r2SCAN meta-GGA predicts that aluminum antimonide has a Hill-averaged shear modulus GH of 32.48 GPa, a VRH-averaged elastic modulus E of 81.59 GPa, an elastic stiffness coefficient c11 of 86.06 GPa, an elastic stiffness coefficient c12 of 40.54 GPa and an elastic stiffness coefficient c44 of 41.23 GPa. Experimentally, it has a shear modulus of 32.5 GPa (isotropic average), a Young's modulus of 79.4 GPa (zincblende, isotropic polycrystal average), a C11 of 89.4 GPa (cubic ZnS structure), a C12 of 44.25 GPa (zincblende, 300 K) and a C44 of 41.5 GPa (single crystal, 298 K, adiabatic).
HSE06 hybrid DFT predicts that tetragonal Pb2ZrSnO6 [No. 99] has a calculated bandgap energy of 3.40 eV.
SevenNet-l3i5 (machine-learned potential) gives tetragonal InAl2Sb3 [No. 119] (remark: without LO-TO splitting) a maximum zone-center phonon frequency (no LO-TO splitting) of 277 cm-1.
r2SCAN meta-GGA predicts that tetragonal FeCo2 [No. 139] (remark: without LO-TO splitting) has a maximum zone-center phonon frequency (no LO-TO splitting) of 268 cm-1.